Simulation summary

Crystal, Symmetry, System, Theory, Remark, Result
lead tin zinc selenide Pb2SnZnSe4, "Pm, no. 6", -, TASK, doubtful, mh* (harmonic average over directions) 0.669 mₑ
radium strontium bromide RaSrBr4, "R-3m, no. 166", -, r²SCAN, -, mh* (harmonic average over directions) 1.118 mₑ
rubidium sodium zinc sulfide RbNaZnS2, "C2/c, no. 15", -, r2SCAN+D3(BJ), -, mh* (harmonic average over directions) 0.993 mₑ
sodium lithium palladium oxide NaLiPd3O4, "Imm2, no. 44", -, r2SCAN+rVV10, -, mh* (harmonic average over directions) 0.680 mₑ
NaLiH2S2, "C2, no. 5", -, LDA, -, mh* (harmonic average over directions) 1.276 mₑ
cesium rubidium sulfide CsRb3S2, "P-4m2, no. 115", -, r2SCAN-L, -, mh* (harmonic average over directions) 2.507 mₑ
indium gallium bismuth sulfide In3GaBi4S4, "P1, no. 1", -, r2SCAN+D3(BJ), -, mh* (harmonic average over directions) 0.234 mₑ; ω_max(Γ) of the simulation cell 291.0 1/cm; ΔE_mix vs. C2/m InBiS and C2/m GaBiS 0.601 meV atom⁻¹
KGeP, "P6_3mc, no. 186", -, GGA-PBEsol, -, mh* (harmonic average over directions) 0.326 mₑ; G_Hill 26.47 GPa; Young's modulus (Voigt–Reuss–Hill average) 65.03 GPa; stiffness matrix element C11 85.43 GPa; stiffness matrix element C12 25.28 GPa
gold rhodium oxide AuRhO2, "R-3m, no. 166", -, GGA-PBEsol, -, mh* (harmonic average over directions) 2.326 mₑ; G_Hill 49.39 GPa; Young's modulus (Voigt–Reuss–Hill average) 136.6 GPa; stiffness matrix element C11 251.5 GPa; stiffness matrix element C12 125.9 GPa; stiffness matrix element C13 166.2 GPa
yttrium aluminum tungsten oxide YAlWO6, "P312, no. 149", -, GGA-PBEsol, -, mh* (harmonic average over directions) 1.765 mₑ; G_Hill 76.05 GPa; Young's modulus (Voigt–Reuss–Hill average) 197.9 GPa; stiffness matrix element C11 314.6 GPa; stiffness matrix element C12 137.0 GPa
CsLaTe2O8, P-3m1, -, r²SCAN, doubtful, mh* (harmonic average over directions) 2.716 mₑ
copper titanium telluride Cu4TiTe4, "I-42m, no. 121", -, TASK, -, mh* (harmonic average over directions) 0.861 mₑ
magnesium mercury zinc selenide MgHg2ZnSe4, "P-42m, no. 111", -, r²SCAN, -, mh* (harmonic average over directions) 0.190 mₑ
copper zirconium chloride Cu2ZrCl6, "R-3, no. 148", -, r2SCAN+D3(BJ), doubtful, mh* (harmonic average over directions) 2.005 mₑ
Hf4N4AtBr3, Fmm2, -, vdW-DF2, -, mh* (harmonic average over directions) 0.527 mₑ; ΔE_mix vs. Pmmn HfNAt and Pmmn HfNBr -2.120 meV atom⁻¹
magnesium cadmium zinc sulfide Mg2CdZn2S5, "I-4m2, no. 119", -, r²SCAN, -, mh* (harmonic average over directions) 0.638 mₑ
BaHN, "I4mm, no. 107", -, optB88-vdW, -, mh* (harmonic average over directions) 0.707 mₑ; G_Hill 22.02 GPa; Young's modulus (Voigt–Reuss–Hill average) 57.50 GPa; stiffness matrix element C11 96.80 GPa; stiffness matrix element C12 24.08 GPa
francium scandium oxide FrScO2, "P6_3/mmc, no. 194", -, r2SCAN+D3(BJ)-ATM, -, mh* (harmonic average over directions) 0.880 mₑ
AuGaSTe, "Cc, no. 9", -, BLYP, -, mh* (harmonic average over directions) 1.062 mₑ
BeMgSnSiP4, "I-4, no. 82", -, MGGAC, -, mh* (harmonic average over directions) 0.382 mₑ
BaPbF6 (barium hexafluoroplumbate(IV)), "R-3, no. 148", -, LAK, doubtful, mh* (harmonic average over directions) 3.920 mₑ
HfGeSi2O8, "Immm, no. 71", -, GGA-PBEsol, -, mh* (harmonic average over directions) 1.502 mₑ; G_Hill 138.4 GPa; Young's modulus (Voigt–Reuss–Hill average) 351.5 GPa; Hill-averaged Poisson ratio 0.270; longitudinal wave velocity of the polycrystalline aggregate 8.282 km/s
Pb2CoZnO2Se2, "P3m1, no. 156", -, r²SCAN, not the ground state, mh* (harmonic average over directions) 0.485 mₑ; max. atomic spin moment ms 2.355 μB
LiCdBiF6, P3, -, optB88-vdW, -, mh* (harmonic average over directions) 1.726 mₑ
sodium copper vanadium selenide NaCu2VSe4, "P-42m, no. 111", -, HISS+SOC, doubtful, mh* (harmonic average over directions) 0.615 mₑ
MgZn5TeSSe4, "Cm, no. 8", -, r2SCAN+D3(BJ), -, mh* (harmonic average over directions) 0.480 mₑ
potassium indium oxide KInO2, "P-3m1, no. 164", -, mBJ, doubtful, mh* (harmonic average over directions) 1.868 mₑ
BaCaBiTaO6, "Cm, no. 8", -, r2SCAN+rVV10, -, mh* (harmonic average over directions) 0.597 mₑ
SrNa2SiTe4, "I-42m, no. 121", -, r²SCAN, -, mh* (harmonic average over directions) 0.721 mₑ
ScAuO2, P63/mmc, +1% biaxial strain in the (0001) plane, AM05, -, mh* (harmonic average over directions) 0.658 mₑ
In3AlGa2P5Bi, "Cm, no. 8", -, HSE06, -, mh* (harmonic average over directions) 0.148 mₑ; ΔE_mix vs. Cm In3Al3P5Bi and Cm In3Ga3P5Bi -9.360 meV atom⁻¹
BeAl2SiN4, I-42m, -, r²SCAN, doubtful, mh* (harmonic average over directions) 0.727 mₑ